Calculated properties

Calculations on trigonal Al₈Se₅S₃ in P3m1 with PBE+D3(BJ) yield an effective mass of electrons of 0.67 m0.
Calculations on wurtzite GaP with LDA yield a VRH shear modulus G of 54.04 GPa, a polycrystalline Young's modulus (Hill) of 134.3 GPa, a second-order elastic constant C11 of 165.2 GPa, a second-order elastic constant C12 of 54.55 GPa and a second-order elastic constant C13 of 36.91 GPa. In experiments on GaP (F-43m), the shear modulus is 56 GPa (polycrystal, 298 K) and the Young's modulus is 140 GPa.